crystal; space group; functional; HgS–HgSe mixing energy (P42/mnm endmembers as reference) [meV atom⁻¹]
ordered HgSe0.5S0.5; Cmmm, no. 65; mBEEF; 2.496